DFT results

tetragonal copper aluminum sulfide (CuAlS2) (P-4m2, tetragonal), Al antisite on the Cu site (Al_Cu)
functional: r2SCAN with HSE06 band edges
remark: further charges may be stable
emission width at 300 K (hole capture at charge 0): 0.54 eV